Simulation summary

| Crystal | Case | Method | Remark | net charge on the attacked Te by Bader partitioning [e] | Atoms-in-molecules (AIM) net charge of the leaving oxygen [e] | AIM charge on the nitrogen atom from the reactant molecule [e] | AIM charge on the hydrogen atom being transferred [e] |
|---|---|---|---|---|---|---|---|
| TeO2 glass | reaction Te-O + NH3 → Te-NH2 + H-O of one molecule with one Te-O bond, at one typical 1.99 Å bond of the attacked TeO4 unit, leaving O shared by 2 Te with a bond angle of 123°, molecule adjacent prior to reaction | r²SCAN+rVV10 | a learned potential made the glass; other bonds change too | 2.26 | -1.19 | -1.29 | 0.51 |